First-principles data

DFT (r2SCAN) run on MgAl2Te4 in R-3m, element: Te finished: average Te 3d5/2 screening shift = 1.18 eV
DFT (r2SCAN) run on Na6Te5 in Imm2, element: Te finished: average Te 3d5/2 screening shift = 0.96 eV